DFT results

With BEEF-vdW on rescaled rev-vdW-DF2 geometries, we obtain for S substituting for one Cu atom at a depth of 1.2 Å in Cu(110) (S shifts off the site during geometry optimization) (remark: the same calculation in rev-vdW-DF2 missed its lab check on pure metals) a substitution energy (S taken from gaseous H2S minus H2, Cu returned to solid Cu) of -0.97 eV and a segregation energy (from the like site 3.7 Å deep, negative if this site is favored) of -1.73 eV.